DFT results

We ran HSE06 (relaxed in HSE06) + transition-state theory with r²SCAN prefactors on two H on one O site, (2H)_O, in amorphous InGaZnO4 with a low density of 5.24 g/cm³ (mean over sites) (remark: a learned potential made the glass; not checked against measurements) and found that its log10 of the lowest-barrier hop's rate per second (charge 0, H moves among the metals, at 100 °C) is 2.7, its log10 of the lowest-barrier hop's rate per second (charge 0, H moves among the metals, at 250 °C) is 5.6 and its log10 of the lowest-barrier hop's rate per second (charge 0, H moves among the metals, at 400 °C) is 7.2.